1. L21 Ni2ZrIn: DFT-r2SCAN relative increase in electrical resistivity with temperature at 300 K 0.35 % per K, ρ(77 K) 8.9 μΩ cm, 300 K resistivity of a 8 nm line along the most conductive of the three axes 53 μΩ cm, current-weighted average electron MFP ⟨ℓ⟩ at 300 K 2.8 nm, Drude scattering time τ at 300 K 6.2 fs, κel at 300 K from the Wiedemann–Franz relation 16 W m-1 K-1